## monoclinic Cd2Si3Se6S2 (P2)
r²SCAN results
volume: 26 Å³ per atom

## triclinic samarium molybdenum oxide (Sm7Mo7O30) (P-1)
r²SCAN+U results
volume: 12 Å³ per atom

## monoclinic DySb3Se6 (P21/m)
r²SCAN+rVV10 results
volume: 27 Å³ per atom

## orthorhombic ScSe2S (Cmcm)
r²SCAN+rVV10 results
volume: 20 Å³ per atom